First-principles data

Within HSE06, a thin (110)-oriented layer of zirconium selenide Zr3Se (thickness ≈ 8 Å, Sn substituted for the outermost Zr) is found to have a theoretical band gap of 0.00 eV.